## Sc₂SiGeS₆ in R3, lattice fixed to that of Sc₂SiGeSe₆
r2SCAN+D3(BJ) results
remark: without LO-TO splitting
highest-frequency Γ mode without LO–TO splitting: 489 cm^-1

## TaSbV₂O₁₀ in Amm2
PBEsol+U results
remark: without LO-TO splitting
highest-frequency Γ mode without LO–TO splitting: 983 cm^-1

## Sc₃YAl₈ in P3m1
DFT (PBEsol) results
remark: without LO-TO splitting
highest-frequency Γ mode without LO–TO splitting: 445 cm^-1

## ordered Mg₀.₇₅Hg₀.₂₅Te in Pm, lattice fixed to that of Cd₃HgTe₄
DFT (PBEsol) results
remark: without LO-TO splitting
highest-frequency Γ mode without LO–TO splitting: 258 cm^-1